- C4H9NO2Se (P-1), -0.5% uniaxial deformation along [010]: HSE06+D3(BJ) calculated Eg^dir 5.219 eV, hole effective mass mh* harmonically averaged over directions 2.556 mₑ
- Co1 Fe6 (R-3m): MACE-MPA-0 (machine-learned potential) second-order elastic constant C11 177.3 GPa, second-order elastic constant C12 59.47 GPa, second-order elastic constant C13 23.80 GPa, second-order elastic constant C33 207.0 GPa, second-order elastic constant C44 20.32 GPa